First-principles data

Q: What does r2SCAN+rVV10 give for hydroxylated monoclinic HfO<sub>2</sub>(001) with 7.6×10¹⁴ bridging OH/cm², after adsorbing 3.8×10¹⁴ HF/cm² (1.05 nm² cell) (remark: from a provisional projection)?
A: The initial-state average ICOHP of the back bonds to Hf left unbroken, for surface O that gains 1 added H neighbours is -6.67 eV and the mean ICOHP of remaining oxygen–hafnium back bonds after the modification at surface O attached to 1 added H is -4.44 eV.